Calculated properties

Calculations on Ni<sub>2</sub>CuGa<sub>3</sub> (space group P-3m1) with mBEEF yield an enthalpy of formation of -0.33 eV atom⁻¹.

With PET-MAD-S 1.6 (machine-learned potential), we obtain for Sc<sub>2</sub>C<sub>3</sub>N<sub>6</sub> (space group C2/m) an enthalpy of formation of -0.86 eV atom⁻¹.

With OFR2, we obtain for Y<sub>3</sub>RuAl<sub>3</sub>Sn<sub>2</sub> (space group P-62m) (remark: doubtful: it includes the strain energy of another functional's geometry) an enthalpy of formation of -0.73 eV atom⁻¹.

With DFT (LDA), we obtain for SrGeP<sub>2</sub> (space group I-42d) (remark: doubtful: it includes the strain energy of another functional's geometry) an enthalpy of formation of -0.57 eV atom⁻¹.

With r2SCAN+rVV10, we obtain for GeSc<sub>2</sub>Se<sub>4</sub> (space group R3m) an enthalpy of formation of -1.41 eV atom⁻¹.

Calculations on LiBaAs (space group P63/mmc) with DFT-PBEsol yield an enthalpy of formation of -1.00 eV atom⁻¹.

With PET-OMat-S (machine-learned potential), we obtain for LaAg4Si2 (space group I4/mmm) an enthalpy of formation of -0.02 eV atom⁻¹.

Calculations on molybdenum diarsenide (space group Pa-3) with vdW-DF-C09 (remark: doubtful: it includes the strain energy of another functional's geometry) yield an enthalpy of formation of 0.44 eV atom⁻¹.

Calculations on chalcopyrite AgAlSe2 (space group I-42d) with DFT-PBEsol yield an enthalpy of formation of -0.57 eV atom⁻¹.

With DFT-r2SCAN, we obtain for Ta<sub>2</sub>Al<sub>3</sub> (space group P4/m) an enthalpy of formation of -0.29 eV atom⁻¹. As measured, Ta2Al3 (phase not stated) has a formation enthalpy of -94.6 kJ/mol (298 K, Knudsen effusion mass spectrometry).

With DFT-r2SCAN, we obtain for indium monoxide (space group I4/mmm) an enthalpy of formation of -1.57 eV atom⁻¹.

Calculations on TiCu<sub>5</sub> (space group F-43m) with DFT-HSE06 (remark: doubtful: it includes the strain energy of another functional's geometry) yield an enthalpy of formation of 0.05 eV atom⁻¹.

Calculations on GaSiO<sub>3</sub> (space group P-31m) with r2SCAN+D3(BJ)-ATM yield an enthalpy of formation of -2.49 eV atom⁻¹.

With DFT (LDA), we obtain for CaCu2In (space group Fm-3m) (remark: doubtful: it includes the strain energy of another functional's geometry) an enthalpy of formation of -0.13 eV atom⁻¹.

With TPSS, we obtain for SnPbScI7 (space group Cm) (remark: doubtful: it includes the strain energy of another functional's geometry) an enthalpy of formation of -0.95 eV atom⁻¹.

With DFT-HSE06, we obtain for Cd4S3Se (space group Pmm2) an enthalpy of formation of -0.78 eV atom⁻¹.

Calculations on CaY<sub>2</sub>Ag<sub>2</sub>Au (space group I4mm) with DFT (LDA) (remark: doubtful: it includes the strain energy of another functional's geometry) yield an enthalpy of formation of -0.52 eV atom⁻¹.

With DFT-r2SCAN, we obtain for stannite Ag<sub>2</sub>CdSnSe<sub>4</sub> an enthalpy of formation of -0.41 eV atom⁻¹. Experimentally, Ag2CdSnSe4 (orthorhombic, Cmc21) has a formation enthalpy of -300.8 kJ/mol (298 K, EMF).

With DFT (LDA), we obtain for AgSn2Te3 (space group Immm) an enthalpy of formation of -0.17 eV atom⁻¹.

Calculations on ordered CdS<sub>0.5</sub>Se<sub>0.5</sub> (space group I-42d) with DFT (LDA) yield an enthalpy of formation of -0.60 eV atom⁻¹.

Calculations on BaAcGaO<sub>4</sub> (space group I4mm) with DFT-PBEsol yield an enthalpy of formation of -2.74 eV atom⁻¹.

Calculations on Mg<sub>2</sub>Hg<sub>2</sub>ZnTe<sub>5</sub> (space group R3m) with PET-OMat-S (machine-learned potential) yield an enthalpy of formation of -0.49 eV atom⁻¹.

Calculations on La<sub>2</sub>O<sub>2</sub>ClBr (space group P4mm) with MACE-MPA-0 (machine-learned potential) yield an enthalpy of formation of -3.25 eV atom⁻¹.

With DFT (LDA), we obtain for ordered In<sub>0.75</sub>Al<sub>0.25</sub>As (space group P-43m) (remark: doubtful: it includes the strain energy of another functional's geometry) an enthalpy of formation of -0.27 eV atom⁻¹.